At the r2SCAN level, an In atom (bonded to 5 O and 1 H; to 5 O without the defect; 1.86 Å from the defect) at interstitial H (charge -1; as H on metal; nearest metals Zn at 1.8 Å, In at 1.9 Å, Zn at 2.5 Å, In at 3.4 Å and Zn at 3.5 Å) in a-InGaZnO4 obtained at a quenching rate of 3 K ps⁻¹ (remark: not checked against measurements; a learned potential made the glass; usually not the lowest form at this charge; includes a lasting rearrangement of the glass; without the cell's charged background, about 0.2 eV higher per unit of positive charge; with the core hole its sign may differ) shows an In 1s binding energy shift without final-state effects, relative to the In average in the defect-free film of 0.49 eV and an In 1s binding energy shift in the initial-state approximation, relative to the same atom without the defect of 0.44 eV.